V$_2$Ir$_3$Al [P4/mmm] / PBEsol / mean atomic volume 13 A^3/atom
Y$_5$Co$_2$Cu [Fmmm], neutral copper on the cobalt site (CuCo), 32-atom cell / HSE06 / electronic density of states near the Fermi level (within about 0.4 eV) 0.801 states/eV per atom
Zr$_3$Ni$_2$Si$_4$ [C2/m] / r2SCAN / electronic density of states near the Fermi level (within about 0.4 eV) 0.381 states/eV per atom
In$_3$Ga$_2$AlAs$_6$ [Pm], lead dopant on an aluminum site (PbAl), 1 in 4 / r2SCAN (remark: doubtful) / substitutional energy 1.8 eV
BaHg$_2$ [Imma], gallium dopant on a mercury site (GaHg), 1 in 16 / HSEsol / electronic density of states near the Fermi level (within about 0.4 eV) 0.595 states/eV per atom
Ag2HgBr4 [I-42m] / LDA (remark: doubtful: it includes the strain energy of another functional's geometry) / E$_{form}$ -0.5 eV atom⁻¹
Ca$_2$Cu$_2$Ga [C2/c] / PBEsol / bulk modulus K 55 GPa
V$_2$HfTa$_2$C$_5$ [R3m], nitrogen dopant on a carbon site ($\mathrm{N_{C}}$) (next to 3 Hf and 3 Ta), 1 in 20 / HSE06 (remark: doubtful: the cell isn't fully relaxed) / substitutional energy -1.2 eV